Calculated properties

Crystal	Case	Functional	Remark	Log10 of the rate constant in cm³ molecule⁻¹ s⁻¹ (100 °C, high-pressure limit)	Log10 of the rate constant in cm³ molecule⁻¹ s⁻¹ (200 °C, high-pressure limit)	Log10 of the rate constant in cm³ molecule⁻¹ s⁻¹ (300 °C, high-pressure limit)	Log10 of the rate constant in cm³ molecule⁻¹ s⁻¹ (400 °C, high-pressure limit)
gas-phase abstraction pathway from SiH₃N(CH₃)₂ + H to SiH₃N(CH₂)(CH₃) + H₂	-	transition-state theory with Eckart tunneling on PW6B95-D3(BJ)//ωB97X-D3(BJ)	-	-11.4	-11.2	-11.1	-10.9
gas-phase silylation MoO2(acac)2 + Si2H6 → MoO2(SiH3)(acac) + SiH3OC(CH3)(CHC(CH3)(O))	acac: acetylacetonate	transition-state theory with Eckart tunneling on r2SCAN-D4//ωB97X-D3(BJ)	not checked against measurements; part of the path wasn't followed, so the barrier may be higher	-40.7	-35.4	-32.0	-29.5
gas-phase reaction Hf(N(CH3)2)4 + SiH3NHSiH3 → Hf(N(SiH3)2)(N(CH3)2)3 + HN(CH3)2	second reactant: a molecular model of an imide bridge; surface modeled: silicon nitride	transition-state theory with Eckart tunneling on r2SCAN-D4//ωB97X-D3(BJ)	not checked against measurements; overstated, as the saddle lies below the reactants	-15.4	-15.5	-15.6	-15.6
homogeneous gas-phase protolytic reaction between PtCl₂(CO)₂ and HCOOH producing Pt(HCOO)Cl(CO)₂ and HCl	-	transition-state theory with Eckart tunneling on ωB97M-V//ωB97X-D3(BJ)	this method missed its lab check on rates	-20.6	-19.4	-18.6	-18.0
the gas-phase reaction Hf(MeCp)2(CH3)2 + HOSiH2OSiH2OH → Hf(OSiH2OSiH2OH)(MeCp)2(CH3) + CH4	second reactant: a molecular model of a pair of neighbouring silanols; surface modeled: silica	transition-state theory with Eckart tunneling on PBE0-D3(BJ)//ωB97X-D3(BJ)	not checked against measurements; a proton relay through the neighboring OH wasn't searched, and can be far lower; overstated, as the saddle lies below the reactants	-17.0	-17.2	-17.3	-17.4
gas-phase addition pathway from CrO₂Cl₂ + CH₃OH to CrO(CH₃O)(OH)Cl₂	-	transition-state theory with Eckart tunneling on CCSD(T)//ωB97X-D3(BJ)	not checked against measurements; may be far slower at low pressure; its basis overbinds saddles with such heavy atoms, so the barrier is probably too low	-33.9	-29.9	-27.2	-25.3
gas-phase reaction Ru(dmbd)(CO)2 + SiH3NHSiH3 → RuH(N(SiH3)2)(dmbd)(CO)2	second reactant: a molecular model of an imide bridge; surface modeled: silicon nitride; dmbd: 2,3-dimethylbutadiene	transition-state theory with Eckart tunneling on PW6B95-D3(BJ)//ωB97X-D3(BJ)	not checked against measurements	-25.6	-23.7	-22.5	-21.5
homogeneous gas-phase protolytic reaction between NbF₅ and HCOOH producing Nb(HCOO)F₄ and HF	-	transition-state theory with Eckart tunneling on PBE0-D3(BJ)//ωB97X-D3(BJ)	the same calculation in ωB97M-V missed its lab check on rates; overstated, as the saddle lies below the reactants	-16.0	-15.7	-15.4	-15.2
the gas-phase abstraction NbCl5 + CH3 → NbCl4 + CH3Cl	-	transition-state theory with Eckart tunneling on CCSD(T)//ωB97X-D3(BJ)	not checked against measurements; its basis overbinds saddles with such heavy atoms, so the barrier is probably too low	-16.2	-15.4	-14.8	-14.4
gas-phase oxidative addition RhCp(CO) + CH3OH → RhH(CH3O)Cp(CO)	-	transition-state theory with Eckart tunneling on PW6B95-D3(BJ)//ωB97X-D3(BJ)	the same calculation in ωB97M-V missed its lab check on rates; may be far slower at low pressure	-17.0	-16.6	-16.3	-16.1
gas-phase conversion of TaBr₅ to Ta(SiCl₃)Br₄ via silylation by SiHCl₃ with release of HBr	-	transition-state theory with Eckart tunneling on r2SCAN-D4//ωB97X-D3(BJ)	not checked against measurements	-34.7	-30.7	-28.0	-26.2
gas-phase reaction MoCl5 + SiH(OSiH3)3 → MoHCl4 + SiCl(OSiH3)3	second reactant: a molecular model of a hydride; surface modeled: silica	transition-state theory with Eckart tunneling on r2SCAN-D4//ωB97X-D3(BJ)	not checked against measurements	-21.6	-20.5	-19.7	-19.1